Computed values

Compound; System; Functional; Remark; Result
reduced-density amorphous InGaZnO4 (ρ = 5.24 g cm⁻³); "O atom (bonded to 1 In, 1 Ga and 1 Zn; to 1 In, 1 Ga and 2 Zn without the defect; 2.72 Å from the defect) at an O vacancy (charge 0; the missing O was bonded to 2 In and 1 Zn; nearest metals In at 1.6 Å, In at 1.7 Å, Zn at 2.2 Å, Ga at 3.2 Å and Zn at 3.3 Å)"; LAK on r²SCAN geometries; "such values missed their lab check; a learned potential made the glass"; quadrupole coupling C_Q of ¹⁷O 4.31 MHz
amorphous In-Ga-Zn-O (In:Ga:Zn = 5:1:6); "O atom (bonded to 1 In and 3 Zn; 2.84 Å from the defect) at an O vacancy (charge 0; the missing O was bonded to 1 In and 3 Zn; nearest metals In at 1.5 Å, Zn at 1.8 Å, Zn at 1.9 Å, Zn at 2.6 Å and Zn at 3.0 Å)"; HSE06 on r²SCAN geometries; "such values missed their lab check; a learned potential made the glass"; quadrupole coupling C_Q of ¹⁷O 1.12 MHz
amorphous In-Ga-Zn-O (In:Ga:Zn = 1:3:2); "O atom (bonded to 1 In and 2 Ga; 2.85 Å from the defect) at an O vacancy holding two H (charge 0; as two H on metals; the missing O was bonded to 2 In and 1 Ga; nearest metals In at 1.8 Å, Ga at 1.8 Å, In at 2.3 Å, Ga at 3.1 Å and Ga at 3.2 Å)"; LAK on r²SCAN geometries; "such values missed their lab check; a learned potential made the glass"; quadrupole coupling C_Q of ¹⁷O 4.52 MHz
amorphous In-Ga-Zn-O (In:Ga:Zn = 3:1:2); "O atom (bonded to 1 Ga and 3 Zn; 3.46 Å from the defect) at an O vacancy (charge +2; the missing O was bonded to 1 In, 1 Ga and 2 Zn; nearest metals Zn at 2.6 Å, Zn at 2.9 Å, Ga at 3.1 Å, In at 3.1 Å and In at 3.4 Å)"; r2SCAN; "such values missed their lab check; a learned potential made the glass; includes a lasting rearrangement of the glass"; "quadrupole coupling C_Q of ¹⁷O 3.46 MHz; field-gradient asymmetry η 0.33"